| Crystal | Symmetry | Case | Functional | Remark | Result | experimental value |
|---|---|---|---|---|---|---|
| tetragonal RuCoAl2 intermetallic | #123 | - | r2SCAN+rVV10 | - | near-Fermi-level density of states (DOS, window half-width ≈ 0.2 eV) 0.440 states/eV per atom; mean carrier speed at the Fermi energy 5.285 10⁵ m/s | - |
| fluorite-type CoSi2 | #225 | -0.5% biaxial strain in the (111) plane | GFN1-xTB (tight binding) | without LO-TO splitting | highest-frequency Γ mode without LO–TO splitting 341 cm-1 | - |
| orthorhombic MoAg intermetallic | #65 | - | PBEsol | - | unit cell dimension a 3.412 Å; unit-cell parameter b 4.009 Å; unit cell dimension c 4.605 Å; calculated density 10.74 g/cm3; avg. NN distance rNN 2.632 Å | - |
| rhombohedral ordered IrGe0.25Si0.75 | #146 | - | MACE-MPA-0 (machine-learned potential) | - | stiffness matrix element C44 84.49 GPa | - |
| monoclinic cobalt palladium silicide CoPdSi2 | #4 | +1% biaxial strain in the (100) plane | PBEsol | - | unit cell dimension a 4.537 Å; unit-cell parameter b 4.658 Å; unit cell dimension c 4.650 Å; calculated density 7.489 g/cm3; avg. NN distance rNN 2.382 Å; shortest bond length from Si to its first coordination sphere 2.351 Å | - |
| Na2ZnPbO4 | I-4m2 | at 3 GPa | MACE-MPA-0 (machine-learned potential) | - | bulk modulus B0 95 GPa | - |
| Cd2SeTe | R3m | +3% biaxial strain in the (0001) plane, other dimensions held | PBE | - | theoretical bandgap energy 0.25 eV | - |
| trigonal Se | #152 | -1% uniaxial strain along [0001] | optB88-vdW | without LO-TO splitting | highest-frequency Γ mode without LO–TO splitting 200 cm-1 | unstrained Se (trigonal, P3121): highest zone-centre phonon = 29.5 meV (A1 mode, Raman) |
| trigonal Au3Pd2Cu2Al2 intermetallic | #156 | - | SevenNet-0 (machine-learned potential) | - | atomic volume 15.3 A^3/atom | - |
| monoclinic ordered SnGe1.5Si0.5N4 | #8 | +1.5% biaxial strain in the (001) plane, other dimensions held | PBEsol | - | avg. NN distance rNN 1.967 Å; shortest bond length from N to its first coordination sphere 1.909 Å; maximum distance from N to its first-shell neighbors 2.148 Å | - |
| rhombohedral CNb2Si | #166 | - | PET-OMAD-S (machine-learned potential) | - | stiffness matrix element C11 240.9 GPa; stiffness matrix element C12 127.5 GPa; stiffness matrix element C13 156.6 GPa; stiffness matrix element C33 281.2 GPa; stiffness matrix element C44 -8.44 GPa | - |
| InCuOTe | Pmm2 | at 2 GPa | PET-OMAD-S (machine-learned potential) | - | atomic volume 19.8 A^3/atom | - |
| anti-K2NiF4-type Ba4OSb2 | - | +3% uniaxial strain along [110] | PBE | - | theoretical lowest direct bandgap 0.672 eV | - |
| tetragonal tin oxide SnO2 | #139 | - | HSE06@PBE | - | theoretical bandgap energy 3.61 eV | SnO2 (P42/mnm): band gap = 3.6 eV (n-type) |
| YGa2AlN4 | Pm | -1.6% biaxial strain in the (001) plane | LDA | - | maximum distance from Y to its first-shell neighbors 2.268 Å; εzz (z normal to the (001) plane) 1.455 % | - |
| Hf2Zr3VN6 | C2 | -3% uniaxial strain along [010] | r2SCAN | - | unit cell dimension a 5.556 Å; unit-cell parameter b 9.306 Å; unit cell dimension c 5.529 Å; calculated density 9.391 g/cm3; avg. NN distance rNN 2.218 Å; shortest bond length from Hf to its first coordination sphere 2.197 Å | - |